Computed values

V_O with added N near the a-HfO2/a-SiO2 interface (model 2), z = 1.0 Å into amorphous HfO2, with z = 0 at interface 1 by DFT-HSE06 (remark: one site in one model; shallow levels aren't counted; includes a wider rearrangement of the stack; a more oxidized form may be more stable) -> stable charge state q at EF = EV (amorphous HfO2) 5 e, equilibrium charge state at EF = EC in a-HfO2 -1 e